{"formula": "α-cristobalite SiO2(101) with 4.9 single silanols per nm²", "case": "reaction Al-O-H* + Zr(NMe2)4 → Al-O-Zr(NMe2)3* + HNMe2 (next cycle's ligand exchange; following O-H* + AlMe3 → O-AlMe2* + CH4 and then O-AlMe2* + H2O → O-AlMe(OH)* + CH4 and then O-AlMe(OH)* + H2O → O-Al(OH)2* + CH4; the grafted Al is bonded to one O and one OH of the surface), 1.63 nm² cell", "xc": "r2SCAN+rVV10", "remark": "this method missed its lab check on barriers; a lower path may exist; other bonds change too; the starting surface has a lower form", "activation barrier (from the adsorbed state) [eV]": 0.55, "transition-state energy (relative to the separated reactants) [eV]": -1.72, "reverse barrier (from the adsorbed products) [eV]": 1.29, "overall barrier (largest rise from any state to a later one, desorption included) [eV]": 1.83}
{"formula": "Si(001) 2×1 surface with the first layer replaced by Ge, without co-adsorbates", "case": "reaction AsH2* → AsH* + H* (decomposition of an adsorbed fragment; the group's H moves to a surface Ge atom that is two bonds from its site, and its As atom bonds to a surface Ge atom that is two bonds from its site) at the two atoms of one dimer (Ge-AsH2 and Ge-H), 2.36 nm² simulation cell", "xc": "rev-vdW-DF2//r2SCAN+rVV10", "remark": "r2SCAN+rVV10 missed its lab check on barriers; a bare dimer is flat rather than buckled in some state; a spin crossing wasn't calculated; a state with two lone dangling bonds may have a lower, spin-polarized form; its electronic state is in doubt", "activation barrier [eV]": 0.98, "reverse barrier [eV]": 0.67}
{"formula": "Ge(100)-(2×1), with one Cl on each dimer atom", "case": "etch step (*Ge)2(*GeCl)GeCl + H2O(g) → (*Ge)2GeCl(OH) + *GeHCl (H2O breaking the Ge-Ge dimer bond), 1.28 nm² cell", "xc": "RPBE//r2SCAN+rVV10", "remark": "r2SCAN+rVV10 missed its lab check on barriers", "activation barrier (from the adsorbed state) [eV]": 1.71}
{"formula": "4H-polytype SiC(0001) otherwise covered by H", "case": "reaction H(g) + CH3* → CH2* + H2(g) (abstraction by a radical) at a surface Si atom, neighbouring Si site occupied by H, cell area 0.98 nm²", "xc": "r2SCAN+rVV10", "remark": "this method missed its lab check on barriers", "activation barrier (from the adsorbed state) [eV]": 0.33, "transition-state energy (relative to the separated reactants) [eV]": 0.25, "reverse barrier (from the adsorbed products) [eV]": 0.50, "overall barrier (largest rise from any state to a later one, desorption included) [eV]": 0.33}
{"formula": "Si(100)-(2×1), with one NH2 and one H on each dimer, and every NH2 on the same side of the row", "case": "etch step (*Si)2(*SiH)Si(NH2) + HBr(g) → (*Si)2SiBr(NH2) + *SiH2 (HBr breaking the Si-Si dimer bond), 1.18 nm² cell", "xc": "RPBE//r2SCAN+rVV10", "remark": "r2SCAN+rVV10 missed its lab check on barriers; a higher saddle may lie on the way; a proton is already shared or passed in the adsorbed state", "activation barrier (from the adsorbed state) [eV]": 1.42}
{"formula": "(0001) β-Si₃N₄ bearing 6.0 Si-H bonds and 6.0 NH groups per nm²", "case": "etch step (*N)2(*NH)SiH + H2O(g) → (*N)(*NH)SiH(OH) + *NH (H2O breaking the Si-N back bond (to *N)), lateral cell size: 1.50 nm²", "xc": "HSE06-D3(BJ)//r2SCAN+rVV10 with a ωB97M-V cluster correction", "remark": "r2SCAN+rVV10 missed its lab check on barriers", "activation barrier (from the adsorbed state) [eV]": 1.53, "transition-state energy (relative to the separated reactants) [eV]": 1.16, "reverse barrier [eV]": 0.55, "overall barrier (largest rise from any state to a later one) [eV]": 1.53}
{"formula": "unpassivated GaAs(110) surface", "case": "reaction TiCl4 → TiCl3* + Cl* (dissociative adsorption), 1.35 nm² simulation cell", "xc": "RPBE//r2SCAN+rVV10", "remark": "r2SCAN+rVV10 missed its lab check on barriers", "activation barrier (from the adsorbed state) [eV]": 0.07, "transition-state energy (relative to the separated reactants) [eV]": 0.49, "reverse barrier [eV]": 0.14, "overall barrier (largest rise from any state to a later one) [eV]": 0.49}
{"formula": "clean (110) InP", "case": "reaction H2O(g) → OH* + H* (dissociative adsorption; OH goes to the In atom and H to the P atom) at two top atoms that face each other across a trough (bare In and bare P), computational cell spanning 1.47 nm^2", "xc": "HSE06-D3(BJ)//r2SCAN+rVV10", "remark": "r2SCAN+rVV10 missed its lab check on barriers", "activation barrier (from the adsorbed state) [eV]": 0.98, "transition-state energy (relative to the separated reactants) [eV]": 0.05, "reverse barrier [eV]": 0.20}